tetragonal Y5AsS4 in I4/m by PBEsol with the coupling to phonons => Sommerfeld coefficient γ 14.11 mJ/(mol K²)
Ho3N2Se in P63/mmc by PBEsol with the coupling to phonons => Sommerfeld coefficient γ 3.19 mJ/(mol K²)
tetragonal Ni2SmAs2 in P4/nmm by PBEsol with the coupling to phonons => Sommerfeld coefficient γ 5.49 mJ/(mol K²)
orthorhombic In5Pd6Ba3 in Immm by PBEsol with the coupling to phonons => Sommerfeld coefficient γ 26.55 mJ/(mol K²)